DFT results

When an atomically thin sheet of ZrTi₂SnTe₈ [P2/m] (2-layer-thick film) is calculated with PBE+D3(BJ), the E_vac − EF is 4.96 eV.
When a (010) slab of WMo₄C₅ [Amm2] (thickness t = 7.2 Å) is calculated with r2SCAN, the E_vac − EF is 4.25 eV.
When the (001) surface of BaSnGe2 [Cmcm] (7.8 Å film) is calculated with r2SCAN, the E_vac − EF is 3.99 eV.
When a (100) slab of FeNiB₂ [Pmn2₁] (thickness t = 4.6 Å) is calculated with PBE (remark: doubtful), the E_vac − EF is 5.07 eV.
When a (010) slab of TaMo [Cmmm] (thickness t = 9.3 Å) is calculated with PBE, the E_vac − EF is 4.64 eV.
We ran PBE on a (11-20) slab of ScInAl₂N₄ [R-3m] (thickness t = 7.7 Å) and found that its E_vac − EF is 4.30 eV.
When a (11-20) slab of ditantalum carbide [R-3m] (thickness t = 6.2 Å) is calculated with PBE, the E_vac − EF is 3.43 eV.
We ran PBEsol on a (100) slab of TiPtSi₂ [Pmn2₁] (thickness t = 4.0 Å) and found that its E_vac − EF is 4.68 eV.